At the r2SCAN+rVV10 level, HgSb₂S₄ (C2/m) shows a calculated least direct gap of 1.28 eV.
According to hybrid DFT (HSE06), LiSrSb (lithium strontium antimonide) (Pnma) has a calculated least direct gap of 1.17 eV.
According to hybrid DFT (HSE06), RbGeI₃ (R3c) has a calculated least direct gap of 1.30 eV.
At the hybrid DFT (HSE06) level, Ba₃GeBr₂ (Immm) shows a calculated least direct gap of 0.26 eV.
According to HSE06+D3, delafossite AgScO₂ (R3̄m) has a calculated least direct gap of 4.09 eV, a density of 5.71 g/cm³ and an energy above competing phases of -13 meV/atom.
According to r2SCAN+rVV10, BaH(BH₄) (F4̄3m) has a calculated least direct gap of 4.13 eV.
According to hybrid DFT (HSE06), ErTaO₄ (erbium tantalum oxide) (P2/c) (remark: 4f levels left out) has a calculated least direct gap of 6.13 eV.
At the hybrid DFT (HSE06) level, PdPtP₄ (palladium platinum phosphide) (P2₁/c) shows a calculated least direct gap of 1.32 eV.
According to hybrid DFT (HSE06), Tl₂HfS₃ (thallium hafnium sulfide) (P2₁/m) has a calculated least direct gap of 1.69 eV.
According to hybrid DFT (HSE06), CaAlSiH (P-3m1) has a calculated least direct gap of 1.13 eV.
At the hybrid DFT (HSE06) level, Th₂O₃Te (P4/nmm) shows a calculated least direct gap of 1.80 eV.
At the hybrid DFT (HSE06) level, RbKNa₂O₂ (rubidium potassium sodium oxide) (Pmma) shows a calculated least direct gap of 3.82 eV.
As measured, CaTa2O6 (phase not stated) has a band gap of 4.0 eV. According to hybrid DFT (HSE06), CaTa2O6 (P-31m) has a calculated least direct gap of 5.87 eV and a calculated band gap with spin-orbit coupling of 5.84 eV.
Experiment gives KIO3 (P1) an optical gap of 4.02 eV (single crystal, 298 K, optical absorption edge). According to DFT (r2SCAN), KIO₃ (Pc) has a calculated least direct gap of 3.42 eV.
At the hybrid DFT (HSE06) level, ZnCN₂ (I4̄m2) shows a calculated least direct gap of 4.92 eV, a density of 3.29 g/cm³ and an energy above competing phases of 5 meV/atom.
According to hybrid DFT (HSE06), NaNbO₂ (sodium niobium oxide) (P6̄m2) has a calculated least direct gap of 2.41 eV.